First-principles data

We ran r2SCAN on a substitutional Ir dopant (Ir_Ge) in diamond-cubic germanium (most stable configuration of each charge state) and found that its algebraically smallest eigenvalue of P_ij, the elastic dipole tensor, in the 0 charge state (positive if the crystal expands) is -4.0 eV, its middle principal value of the elastic dipole tensor P_ij at q = 0 (positive = expands the crystal) is -3.1 eV and its highest principal component of the elastic dipole tensor, P_max (charge state 0, positive for expansion of the host) is 3.4 eV.
When the Ti-Si pair (Ti_Al–Si_Al) in 2H-aluminium nitride (most stable configuration of each charge state) is calculated with HSE06 (remark: not checked against measurements), the minimum eigenvalue of the elastic dipole tensor P(q = +1), electron chemical potential at the VBM (positive for a defect that expands the host) is -1.5 eV, the intermediate principal value of the elastic dipole tensor (positive = expansive) for charge state +1, Fermi level at the VBM is 1.5 eV and the largest eigenvalue of the defect force-dipole tensor at charge +1, with the Fermi level at the valence band edge (positive when the defect expands the lattice) is 4.3 eV.
When the Zr-Si pair (Zr_Al–Si_Al) in alpha-aluminum(III) oxide (most stable configuration of each charge state) is calculated with DD-r2SCAN (remark: not checked against measurements), the algebraically smallest eigenvalue of P_ij, the elastic dipole tensor, in the 0 charge state (positive if the crystal expands) is 23.7 eV, the middle principal value of the elastic dipole tensor P_ij at q = 0 (positive = expands the crystal) is 31.8 eV and the highest principal component of the elastic dipole tensor, P_max (charge state 0, positive for expansion of the host) is 31.8 eV.
When Y on Zr's site next to Y on Zr's site in ZrSiO4 (I41/amd) (in its lowest form at each charge) is calculated with DD-r2SCAN (remark: the pair may not be bound; not checked against measurements), the minimum eigenvalue of the elastic dipole tensor P(q = -2), electron chemical potential at the VBM (positive for a defect that expands the host) is 24.9 eV, the intermediate principal value of the elastic dipole tensor (positive = expansive) for charge state -2, Fermi level at the VBM is 25.0 eV and the largest eigenvalue of the defect force-dipole tensor at charge -2, with the Fermi level at the valence band edge (positive when the defect expands the lattice) is 28.9 eV.